{"compound": "ZrWTeO8", "space_group": "C2", "method": "DD-r²SCANH with spin-orbit coupling", "computed Eg [eV]": 5.30}
{"compound": "Ta2ReN", "space_group": "R-3m", "system": "(10-17) surface", "method": "DFT (r2SCAN)", "vacuum work function [eV]": 4.21}
{"compound": "NiPt2", "space_group": "P-3m1", "method": "DFT (r2SCAN)", "shear modulus of elasticity [GPa]": 92, "elastic modulus [GPa]": 243}
{"compound": "TaFeGe", "space_group": "F-43m", "method": "DFT (r2SCAN)", "net spin moment [μ_B/atom]": 0.33}
{"compound": "CaAl2O4", "space_group": "Pnma", "method": "DFT (r2SCAN)", "shear modulus of elasticity [GPa]": 72, "elastic modulus [GPa]": 184}
{"compound": "alpha-quartz GeO2", "space_group": "P3221", "method": "DFT (r2SCAN)", "computed Eg [eV]": 4.22, "experiment": "band gap 6.6 eV (hexagonal, quartz type)"}
{"compound": "NaPt2Al", "space_group": "Cmcm", "system": "(010) slab", "method": "r²SCAN+rVV10", "E_surf [J/m²]": 0.89}
{"compound": "KAgCuNbSe4", "space_group": "Ama2", "method": "r²SCAN+rVV10", "atomic volume [Å³/atom]": 27.0}